DFT results

Ca2MgN2 (C2/m), (001) biaxial strain, ε = -1% / HSE06 / unit cell dimension a 11.36 angstrom / cell parameter along the b axis 4.767 angstrom / length of lattice vector c 7.423 angstrom / crystal density 2.549 g/cm3 / mean nearest-neighbour distance 2.161 angstrom / shortest Ca nearest-neighbour distance 2.313 angstrom
SiGe (Fmmm), under 2 GPa / r2SCAN / unit cell dimension a 3.889 angstrom / cell parameter along the b axis 9.405 angstrom / length of lattice vector c 9.631 angstrom / crystal density 3.798 g/cm3 / mean nearest-neighbour distance 2.370 angstrom / shortest Ge nearest-neighbour distance 2.406 angstrom